Simulation summary

Task: estimate the MS-PBEl result for cubic ordered BaTe0.25Se0.75 [#229].
Answer: electron effective mass m* 0.34 m0

Task: estimate the r2SCAN+D3(BJ) result for a sheet of HfSSe [Cm] (1 layer).
Answer: valence band maximum below the vacuum level 6.15 eV